According to GGA-PBEsol, NaLi2ScP2 (No. 164) has a bulk modulus K of 38 GPa.